Computed values

formula & symmetry & theory & energy of formation [eV/atom] \\
\hline
Cr5BeB4 & P4/m & r2SCAN meta-GGA & -0.36 \\